We ran rSCAN on a two-dimensional structure of NbS4W and found that its DOS within ~0.2 eV of E_F is 0.409 states/eV per atom.
We ran SevenNet-0 (machine-learned potential) on O9Pb3Ti2Zr in Cmm2, no. 35 and found that its lowest zone-center optical phonon frequency (negative if imaginary) is 41.75 cm-1.